First-principles data

* Mg1 Rh2 Si1 (Cmcm), neutral vacant Rh site, 24-atom supercell: r2SCAN+SOC density of electronic states g(E) within roughly 0.4 eV on either side of the Fermi level 0.469 states/eV per atom
* Ba3 Fe2 Nb1 O9 (P-3m1): DFT-LDA maximum local spin moment 2.925 μB
* Ba1 Ir1 Zr1(1 0 0) slab (P4/nmm), 11.7 Å thin film: DFT (r2SCAN) surface energy σ 1.06 J m⁻²
* ordered Hf0.25Zr0.75P (Pm-3m), Sb on the P site (next to 2 Hf and 4 Zr), substituted fraction x = 1/16: DFT (r2SCAN) substitutional energy 2.15 eV